When substitutional Ta at a site 0.7 Å below the Mo(111) surface is calculated with rev-vdW-DF2, the height of Ta above the clean surface's top atoms is -0.65 Å, the displacement of Ta from the lattice site is 0.08 Å, the distance from Ta to the nearest Mo is 2.69 Å, the Bader charge of Ta is 0.33 e and the largest displacement of a host atom is 0.09 Å.

When one Ta atom replacing an Si atom in the topmost plane of the C54-TiSi2(131) surface terminated by both Si and Ti (axes a < b < c) is calculated with rev-vdW-DF2, the height of Ta above the clean surface's top atoms is -0.10 Å, the displacement of Ta from the lattice site is 0.13 Å, the distance from Ta to the nearest Ti is 2.59 Å, the distance from Ta to the nearest Si is 2.62 Å, the Bader charge of Ta is 0.10 e and the largest displacement of a host atom is 0.14 Å.